First-principles data

Within r²SCAN, monoclinic Ga4InO15Sc3TiZn [P21, #4] is found to have a shear modulus of 81 GPa and a Young's modulus of 213 GPa.

Within r²SCAN, stillwellite-type BCaO5P is found to have a shear modulus of 60 GPa and a Young's modulus of 151 GPa.

Within r2SCAN+rVV10, PoO(TeO3) [Pnma] is found to have a shear modulus of 31 GPa and a Young's modulus of 79 GPa.

Within r²SCAN, orthorhombic InPdTl2 [Cmce, #64] is found to have a shear modulus of 8 GPa and a Young's modulus of 23 GPa.

Within r2SCAN+U, CoCr2O4 spinel is found to have a shear modulus of 82 GPa and a Young's modulus of 217 GPa.

Within r2SCAN+rVV10, BiO(HCO3) [P21/c] is found to have a shear modulus of 26 GPa and a Young's modulus of 69 GPa.

tetragonal Al12BaCsLaLi4N16Sr [I-4, #82] was studied in r²SCAN, where its shear modulus equals 90 GPa and its Young's modulus equals 220 GPa.

trigonal Hg2N7Zr8 [P-3m1, #164] was studied in r²SCAN, where its shear modulus equals 97 GPa and its Young's modulus equals 249 GPa.

Within r2SCAN+U, triclinic AlMnO3 [P-1, #2] is found to have a shear modulus of 113 GPa and a Young's modulus of 288 GPa.

orthorhombic B2NbO6Tl [Pna21, #33] was studied in r²SCAN, where its shear modulus equals 26 GPa and its Young's modulus equals 64 GPa.

rhombohedral Al2SSe [R3m, #160] was studied in r²SCAN, where its shear modulus equals 15 GPa and its Young's modulus equals 37 GPa.

Be3Se2S [Imm2] was studied in r2SCAN+rVV10, where its shear modulus equals 61 GPa and its Young's modulus equals 149 GPa.